HSEsol run on monoclinic Ca4CdO5 in C2/m finished: formation energy = -2.71 eV/atom
r²SCAN run on Ir9Zn5GaSi3 in P4mm finished: formation energy = -0.44 eV/atom